Computed values

| formula | symmetry | functional | result |
|---|---|---|---|
| ZnTiW(PO4)3 | R3c | r2SCAN+U | V_zz(Zn) -1.96 ×10²¹ V/m²; η of the EFG at Zn 0.00; magnitude of the Zn quadrupole coupling constant 5.77 MHz; highest Zn NQR frequency 1.73 MHz; V_zz(Ti) 0.36 ×10²¹ V/m²; η of the EFG at Ti 0.00 |
| Y3Ag2Sn | Cmmm | DFT-r2SCAN | V_zz(Ag) -1.94 ×10²¹ V/m²; η of the EFG at Ag 0.66; V_zz(Sn) -3.91 ×10²¹ V/m²; η of the EFG at Sn 0.30 |
| cesium hexahydroperoxostannate (Cs2SnO12H6) | P-3 | r2SCAN+rVV10 | V_zz(H) 2.52 ×10²¹ V/m²; η of the EFG at H 0.25; magnitude of the H quadrupole coupling constant 0.174 MHz; highest H NQR frequency 0.142 MHz |
| NH4Te2 | I-42m | r2SCAN+rVV10 | V_zz(N) 0.19 ×10²¹ V/m²; η of the EFG at N 0.00; magnitude of the N quadrupole coupling constant 0.092 MHz; highest N NQR frequency 0.069 MHz; V_zz(H) 3.02 ×10²¹ V/m²; η of the EFG at H 0.02 |
| Ac2Mn2O3Se2 | I4/mmm | DFT-r2SCAN | V_zz(Se) 0.36 ×10²¹ V/m²; η of the EFG at Se 0.00 |
| BaIn6 | Cmcm | DFT-r2SCAN | V_zz(Ba) -2.86 ×10²¹ V/m²; η of the EFG at Ba 0.51; magnitude of the Ba quadrupole coupling constant 16.3 MHz; highest Ba NQR frequency 8.53 MHz |
| SrCuScSe3 | P21/m | DFT-r2SCAN | V_zz(Sr) 1.97 ×10²¹ V/m²; η of the EFG at Sr 0.04; magnitude of the Sr quadrupole coupling constant 14.6 MHz; highest Sr NQR frequency 2.42 MHz; V_zz(Cu) 1.15 ×10²¹ V/m²; η of the EFG at Cu 0.43 |
| ScTa2Ru3 | P4/mmm | DFT-r2SCAN | V_zz(Sc) -0.20 ×10²¹ V/m²; η of the EFG at Sc 0.00; magnitude of the Sc quadrupole coupling constant 1.08 MHz; highest Sc NQR frequency 0.231 MHz; V_zz(Ta) 2.05 ×10²¹ V/m²; η of the EFG at Ta 0.00 |
| σ-Ni2P2O7 | P21/c | r2SCAN+U | V_zz(Ni) 3.63 ×10²¹ V/m²; η of the EFG at Ni 0.49; magnitude of the Ni quadrupole coupling constant 14.2 MHz; highest Ni NQR frequency 7.38 MHz; V_zz(P) 6.24 ×10²¹ V/m²; η of the EFG at P 0.20 |
| La5Sc4 | I4/mmm | DFT-r2SCAN | V_zz(Sc) 0.13 ×10²¹ V/m²; η of the EFG at Sc 0.26; magnitude of the Sc quadrupole coupling constant 0.669 MHz; highest Sc NQR frequency 0.142 MHz |
| CsPTeSe3 | C2/m | r2SCAN+rVV10 | V_zz(Te) -111 ×10²¹ V/m²; η of the EFG at Te 0.24 |
| Rb2KCeCl6 | P21/c | r2SCAN+U | V_zz(Rb) -1.78 ×10²¹ V/m²; η of the EFG at Rb 0.91; magnitude of the Rb quadrupole coupling constant 5.76 MHz; highest Rb NQR frequency 3.25 MHz; V_zz(K) -0.37 ×10²¹ V/m²; η of the EFG at K 0.92 |